First-principles data

alpha-Al$_2$O$_3$, F$_{O}$–Zr$_{Al}$ complex, charge -1, spin 1/2, about C1 symmetry, nucleus: Al with 5 O at 1.81 to 2.06 Å, 2.67 Å from the atom with the most spin by r2SCAN on HSE06 geometries (remark: the isotropic part lacks core polarization) -> ²⁷Al isotropic hyperfine coupling constant 147 MHz, ²⁷Al anisotropic hyperfine constant b (A∥ = a + 2b) 10.4 MHz
wurtzite AlN, O$_{N}$–Ti$_{Al}$ complex, charge 0, spin 1, about Cs symmetry, nucleus: Al with 4 N at 1.84 to 1.90 Å, 3.16 Å from the atom with the most spin, mean of 2 alike by PBEsol on HSE06 geometries (remark: the isotropic part lacks core polarization) -> ²⁷Al isotropic hyperfine coupling constant 15.7 MHz, ²⁷Al anisotropic hyperfine constant b (A∥ = a + 2b) 0.95 MHz